First-principles data

Calculations on SiO2/Si(111) abrupt interface with N substituted for Si (0.65 × 10¹⁴ atoms per square centimeter) with r²SCAN (remark: another sort of site lies lower; includes band bending; an idealized interface; this method failed its lab check) yield a ΔV_dopant (electron energy, SiO2 − Si) of -0.08 eV.
With r²SCAN, we obtain for As in place of Ge or Si at the interface of SiO2 on Si0.5Ge0.5(001) (0.81×10¹⁴ per cm²) (remark: includes band bending; an idealized interface; this method failed its lab check) a dopant-induced potential step at the SiO2/Si0.5Ge0.5 interface (positive when SiO2 bands rise relative to Si0.5Ge0.5) of -0.45 eV.